{"compound": "Ca2AlO4", "space_group": "I4/mmm", "method": "r²SCAN+rVV10", "bulk modulus B0 [GPa]": 147}
{"compound": "YPd2Al3", "space_group": "P6/mmm", "method": "r²SCAN", "bulk modulus B0 [GPa]": 124}
{"compound": "PtSnO4", "space_group": "I41md", "method": "r²SCAN", "bulk modulus B0 [GPa]": 228}
{"compound": "BaPd2Cd3", "space_group": "P6/mmm", "method": "r²SCAN+rVV10", "bulk modulus B0 [GPa]": 72}
{"compound": "ScPdP", "space_group": "Pnma", "method": "r²SCAN", "bulk modulus B0 [GPa]": 146}
{"compound": "K2Li3FeO4", "space_group": "P2_1/c", "method": "r²SCAN+U", "bulk modulus B0 [GPa]": 63}
{"compound": "Y3CoAl3", "space_group": "C2/m", "method": "r²SCAN", "bulk modulus B0 [GPa]": 68}
{"compound": "GdRhAl", "space_group": "Pnma", "method": "r²SCAN", "bulk modulus B0 [GPa]": 110}
{"compound": "Ru3Pt", "space_group": "P-6m2", "method": "r²SCAN", "bulk modulus B0 [GPa]": 315}
{"compound": "Ir3Se8", "space_group": "R-3", "method": "r²SCAN+rVV10", "bulk modulus B0 [GPa]": 100}
{"compound": "Cu20O8(AsO4)7(SeO4)", "space_group": "P1", "method": "r²SCAN+U", "bulk modulus B0 [GPa]": 86}
{"compound": "Mg3Ru2O7", "space_group": "Cmc21", "method": "r²SCAN", "bulk modulus B0 [GPa]": 182}